Calculated properties

r2SCAN molecular dynamics run on a-InGaZnO₄ with OH (reconstructed), OH → Br at 6.9 nm⁻², recoil ejection of ZnBr from the surface, kick along the outward normal to the group ZnBr as a whole with ligands that it shared with its neighbours, which has 2 Zn-O, 1 Zn-Br, 1 Br-In and 1 Br-Zn bonds to the surface and whose Zn lies 1.66 Å below the highest atom, 1.16 nm² cell at 0 K, one trajectory after a recoil of 4.775 eV, the departing fragment being the kicked atoms with any ligands that hung on them, less any that have broken away (remark: may be off, as the trajectory didn't conserve energy well; a learned potential made the glass) finished: normal-component kinetic energy of the leaving fragment at 23.04 fs = 3.92 eV, normal-component kinetic energy of the leaving fragment at 44.04 fs = 2.88 eV, normal-component kinetic energy of the leaving fragment at 74.04 fs = 2.06 eV, normal-component kinetic energy of the leaving fragment at 104.04 fs = 1.64 eV, normal-component kinetic energy of the leaving fragment at 140.04 fs = 1.35 eV, normal-component kinetic energy of the leaving fragment at 179.04 fs = 1.38 eV
r2SCAN molecular dynamics run on amorphous HfO2 with 6.7 OH per nm², then modified (OH replaced by F: 6.7 per nm²), recoil ejection of HfF from the surface, kick along the outward normal to the group HfF as a whole with ligands that it shared with its neighbours, which has 4 Hf-O, 2 Hf-F and 1 F-Hf bonds to the surface and whose Hf lies 3.49 Å below the highest atom, 1.19 nm² cell at 0 K, one trajectory after a recoil of 25.7 eV, the departing fragment being the kicked atoms with any ligands that hung on them, less any that have broken away (remark: a learned potential made the glass) finished: normal-component kinetic energy of the leaving fragment at 98.5 fs = 6.21 eV, normal-component kinetic energy of the leaving fragment at 118.93 fs = 5.99 eV, normal-component kinetic energy of the leaving fragment at 139.96 fs = 5.65 eV, normal-component kinetic energy of the leaving fragment at 161.51 fs = 5.37 eV, normal-component kinetic energy of the leaving fragment at 185.34 fs = 4.55 eV, normal-component kinetic energy of the leaving fragment at 208.08 fs = 3.57 eV
r2SCAN molecular dynamics run on β-Si3N4(0001) with 6.0 NH2 and 6.0 NH per nm², then modified (NH2 replaced by Br: 0.7 per nm²), recoil ejection of SiBr from the surface, kick along the outward normal to the group SiBr as a whole, which has 3 Si-N bonds to the surface and whose Si lies 2.30 Å below the highest atom, 1.50 nm² cell at 0 K, one trajectory after a recoil of 64.16 eV, the departing fragment being the kicked atoms with any ligands that hung on them, less any that have broken away finished: normal-component kinetic energy of the leaving fragment at 36.67 fs = 45.24 eV, normal-component kinetic energy of the leaving fragment at 41.91 fs = 43.54 eV, normal-component kinetic energy of the leaving fragment at 87.02 fs = 1.03 eV, normal-component kinetic energy of the leaving fragment at 105.52 fs = 0.94 eV
r2SCAN molecular dynamics run on initially bare W(110), then modified (added O: 3.5 per nm²), recoil ejection of WO from the surface, kick along the outward normal to the group WO as a whole with ligands that it shared with its neighbours, which has 10 W-W and 2 O-W bonds to the surface and whose W lies 1.15 Å below the highest atom, 0.85 nm² cell at 0 K, one trajectory after a recoil of 11.77 eV, the departing fragment being the kicked atoms with any ligands that hung on them, less any that have broken away finished: normal-component kinetic energy of the leaving fragment at 16.03 fs = 10.09 eV, normal-component kinetic energy of the leaving fragment at 33.18 fs = 7.81 eV, normal-component kinetic energy of the leaving fragment at 54.18 fs = 5.39 eV, normal-component kinetic energy of the leaving fragment at 78.18 fs = 3.58 eV, normal-component kinetic energy of the leaving fragment at 105.16 fs = 2.83 eV, normal-component kinetic energy of the leaving fragment at 141.16 fs = 1.19 eV
r2SCAN molecular dynamics run on initially adsorbate-free Al(111) slab with Br added at an areal density of 3.6 nm⁻², recoil ejection of Br from the surface, kick along the outward normal to the Br atom, which has 1 Br-Al bond to the surface and is outermost, 0.83 nm² cell at 0 K, one trajectory after a recoil of 3.5 eV, the departing fragment being the kicked atoms with any ligands that hung on them, less any that have broken away finished: normal-component kinetic energy of the leaving fragment at 21.15 fs = 2.77 eV, normal-component kinetic energy of the leaving fragment at 39.6 fs = 2.01 eV, normal-component kinetic energy of the leaving fragment at 66.87 fs = 1.08 eV, normal-component kinetic energy of the leaving fragment at 107.4 fs = 0.20 eV, normal-component kinetic energy of the leaving fragment at 150.17 fs = 1.05 eV, normal-component kinetic energy of the leaving fragment at 193.02 fs = 0.17 eV